Simulation summary

| Compound | Symmetry | Case | Theory | Remark | Result |
|---|---|---|---|---|---|
| SiO2 | P6322 | Mg substituting for Si, 1 in 12 | vdW-DF-cx | - | M_tot per cell 2 μ_B; maximum atom-resolved spin moment 0.381 μ_B |
| ZnAl2O4 spinel | Fd-3m | zirconium atom occupying a zinc lattice site (Zr_Zn), site fraction 1/8 | HSE06 | doubtful: the moment doesn't fit the electron count, so bands are partly filled on this k-mesh | calculated largest spacing between adjacent energy levels near the Fermi level 5.715 eV; calculated occupied-unoccupied gap 0.000 eV; M_tot per cell 1.75 μ_B; maximum atom-resolved spin moment 1.242 μ_B |
| ScV4Al8 | I4/mmm | neutral vacant vanadium site (Va_V), 26 atoms/cell | r²SCAN | - | average displacement of first-nearest-neighbor atoms away from the defect site -0.009 Å; maximum host-atom displacement 0.097 Å |
| Mg2Ag3In | P-3m1 | - | vdW-DF3-opt1 | - | average DOS within approximately ±0.2 eV of the Fermi level 0.240 states/eV per atom |
| W3O8 | P2/c | - | r²SCAN | - | average DOS within approximately ±0.4 eV of the Fermi level 0.407 states/eV per atom |
| Ru3IrCo3 | P3m1 | nickel atom occupying a cobalt lattice site (Ni_Co) (site 1 of 6), doped with 16.7% nickel | LDA | - | average DOS within approximately ±0.4 eV of the Fermi level 1.175 states/eV per atom; spin polarization P close to the Fermi level -7.66 %; M_tot per cell 6.058 μ_B; maximum atom-resolved spin moment 1.605 μ_B |
| MgLaAgSi2 | I-4m2 | (100)-oriented surface, 8.5 Å thick | PBEsol | - | average DOS within approximately ±0.2 eV of the Fermi level 0.601 states/eV per atom |
| IrPt3Ni3 | R-3 | - | PBEsol | - | elastic stiffness coefficient c13 174.3 GPa; elastic stiffness coefficient c33 437.7 GPa; elastic stiffness coefficient c44 94.81 GPa; maximum atom-resolved spin moment 0.405 μ_B; Poisson's ratio (Voigt–Reuss–Hill average) 0.329; aggregate compressional wave velocity V_P 4.821 km s⁻¹ |